single Ca atom on free-standing ML 1H-TaS2 with one empty S column, at its landing site | rev-vdW-DF2 (remark: the same calculation in r2SCAN+rVV10 missed its lab check) | distance from the sheet's mid-plane: 2.73 angstrom
one Ir atom on free-standing monolayer 1H-NbS2 with two S vacancies, one in each face and as close as they can be, where it lands | rev-vdW-DF2 (remark: the same calculation in r2SCAN+rVV10 missed its lab check) | distance from the sheet's mid-plane: 1.20 angstrom
lone Li adatom on a suspended 1H-MoS2 sheet, one layer thick, where the three S columns around one ring are vacant, at the energy maximum along the penetration reaction coordinate | r2SCAN+rVV10 | distance from the sheet's mid-plane: 0.08 angstrom | Bader charge of Li: 0.81 e | Hirshfeld atomic spin moment, Li: 0.07 μB | total spin magnetic moment: 1 μB | r_min(Li–Mo): 2.22 angstrom | r_min(Li–S): 2.36 angstrom
one Cd atom on free-standing monolayer h-BN with a four-atom hole (one N and its three neighbours) whose 6 rim atoms each carry one H, where it lands | r2SCAN+rVV10 (remark: this method missed its lab check) | distance from the sheet's mid-plane: 3.13 angstrom
one K atom on free-standing pristine monolayer 1T-HfS2, at the transition state for passing through | r2SCAN+rVV10 | distance from the sheet's mid-plane: 0.51 angstrom | Bader charge of K: 0.73 e | r_min(K–Hf): 2.69 angstrom | r_min(K–S): 2.71 angstrom | distortion energy of the sheet: 4.82 eV
one Cu atom on free-standing pristine monolayer 1H-NbS2, where it lands | rev-vdW-DF2 (remark: the same calculation in r2SCAN+rVV10 missed its lab check) | distance from the sheet's mid-plane: 2.66 angstrom
one He atom on free-standing monolayer h-BN with a single B vacancy, in its physisorption well | r2SCAN+rVV10 | distance from the midplane of the sheet: 2.90 angstrom | radial distance from the surface normal through the defect centre: 1.25 angstrom | Bader charge on He: 0.00 e | shortest guest–sheet He–B distance: 3.28 angstrom | shortest guest–sheet He–N distance: 3.32 angstrom | max. atomic displacement (sheet): 0.01 angstrom
one Cs atom on a free-standing 1H-MoS2 sheet missing one complete MoS_6 trigonal prism, at the energy maximum along the penetration reaction coordinate | r2SCAN+rVV10 | distance from the sheet's mid-plane: 0.01 angstrom | Bader charge of Cs: 0.52 e | Hirshfeld atomic spin moment, Cs: 0.03 μB | total spin magnetic moment: 1 μB | r_min(Cs–Mo): 3.17 angstrom | r_min(Cs–S): 3.66 angstrom
single Sb atom on freestanding 1T-PtS2 monolayer with two S vacancies at nearest sites on opposite faces, at the energy maximum along the penetration reaction coordinate | r2SCAN+rVV10 | distance from the sheet's mid-plane: 0.25 angstrom | Bader charge of Sb: 1.07 e | Hirshfeld atomic spin moment, Sb: 0.01 μB | total spin magnetic moment: 1 μB | r_min(Sb–Pt): 2.44 angstrom | r_min(Sb–S): 2.47 angstrom
one Cs atom on free-standing graphene with a trivacancy, where it lands | r2SCAN+rVV10 (remark: this method missed its lab check) | distance from the sheet's mid-plane: 2.52 angstrom
single silver adatom on suspended monolayer HfSe2 (1T polytype) without defects, at the energy maximum along the penetration reaction coordinate | r2SCAN+rVV10 | distance from the sheet's mid-plane: 0.10 angstrom | Bader charge of Ag: 0.06 e | r_min(Ag–Se): 2.50 angstrom | r_min(Ag–Hf): 2.63 angstrom | distortion energy of the sheet: 2.78 eV
lone N atom on a single substrate-free layer of pristine 2D h-BN, activated complex for permeation | r2SCAN+rVV10 (remark: bonds of the sheet break open; changing places with one of the sheet's atoms may be far easier; changing places with one of the sheet's atoms is probably far easier) | distance from the midplane of the sheet: 0.98 angstrom | Bader charge on N: -1.14 e | magnetic moment in the PAW sphere of N: 0.31 μB | shortest distance from the guest N to the sheet's N: 1.36 Å | shortest guest–sheet N–B distance: 1.44 angstrom | max. atomic displacement (sheet): 1.68 angstrom
palladium adatom on freestanding polycrystalline-type graphene with a 21.8° tilt grain boundary of pentagon-heptagon (5-7) dislocations, at the energy maximum along the penetration reaction coordinate | r2SCAN+rVV10 | distance from the sheet's mid-plane: 0.28 angstrom | Bader charge of Pd: 0.53 e | r_min(Pd–C): 1.93 angstrom | distortion energy of the sheet: 11.61 eV
one antimony atom on a suspended hexagonal BN single layer containing a double vacancy, at its landing site | r2SCAN+rVV10 (remark: this method missed its lab check) | distance from the sheet's mid-plane: 1.19 angstrom
one Co atom on free-standing monolayer h-BN with a single B vacancy, at 2% biaxial tension, where it lands | r2SCAN+rVV10 (remark: this method missed its lab check) | distance from the sheet's mid-plane: 0.60 angstrom
single Rh atom on a freestanding h-BN monolayer with a tetravacancy made by removing one nitrogen atom and its three nearest neighbours, at its landing site | r2SCAN+rVV10 (remark: this method missed its lab check) | distance from the sheet's mid-plane: 0.02 angstrom
single Li atom on freestanding 1T-ZrS2 monolayer with two S vacancies at nearest sites on opposite faces, at its landing site | r2SCAN+rVV10 (remark: this method missed its lab check) | distance from the sheet's mid-plane: 2.69 angstrom
isolated Ca atom on a suspended pristine GaSe monolayer, at its landing site | r2SCAN+rVV10 (remark: this method missed its lab check) | distance from the sheet's mid-plane: 3.88 angstrom
single titanium atom on free-standing graphene with a C monovacancy under a 4% biaxial tensile strain, at its landing site | r2SCAN+rVV10 (remark: this method missed its lab check) | distance from the sheet's mid-plane: 1.07 angstrom
single Ti atom on freestanding 1T-PtSe2 monolayer with two Se vacancies at nearest sites on opposite faces, at the energy maximum along the penetration reaction coordinate | r2SCAN+rVV10 | distance from the sheet's mid-plane: 1.11 angstrom | Bader charge of Ti: 1.55 e | Hirshfeld atomic spin moment, Ti: 0.00 μB | total spin magnetic moment: 0 μB | r_min(Ti–Pt): 2.32 angstrom | r_min(Ti–Se): 2.96 angstrom
one Na atom on free-standing graphene with a single C vacancy whose 3 rim atoms are replaced by N, where it lands | r2SCAN+rVV10 (remark: this method missed its lab check) | distance from the sheet's mid-plane: 1.77 angstrom
one K atom on free-standing pristine monolayer GaSe, where it lands | r2SCAN+rVV10 (remark: this method missed its lab check) | distance from the sheet's mid-plane: 4.79 angstrom
single Mo atom on free-standing ML 1H-WSe2 with one empty Se column, at the energy maximum along the penetration reaction coordinate | r2SCAN+rVV10 | distance from the sheet's mid-plane: 0.46 angstrom | Bader charge of Mo: 0.28 e | Hirshfeld atomic spin moment, Mo: 1.45 μB | total spin magnetic moment: 2 μB | r_min(Mo–W): 2.43 angstrom | r_min(Mo–Se): 2.73 angstrom
one Sn atom on free-standing pristine monolayer 1H-NbS2, where it lands | rev-vdW-DF2 (remark: the same calculation in r2SCAN+rVV10 missed its lab check) | distance from the sheet's mid-plane: 3.27 angstrom